DFT results

Task: estimate the rev-vdW-DF2 result for the band of the umbrella of CH3 bonded to N (6 modes per cell) at the reacting site after the step O-H* + Mo(NMe2)4 → O-Mo(NMe2)3* + HNMe2 on α-cristobalite SiO2(101) with 4.9 single silanols per nm² (1.6 nm² cell) (remark: such values missed their lab check in r2SCAN+rVV10; the product may have lower forms).
Answer: intensity-weighted average harmonic wavenumber 1386 cm⁻¹

Task: estimate the DFT-r2SCAN result for (Ca, Hf) co-doped layered hexagonal GaN with 8.33% Ca and 8.33% Hf on the cation sites, layers held flat (clamped to the wurtzite phase's (0001) plane at +2% biaxial strain, one quasi-random Ga40Ca4Hf4N48 cell) (remark: not checked against measurements).
Answer: film energy relative to the wurtzite-type film 350.0 meV per formula unit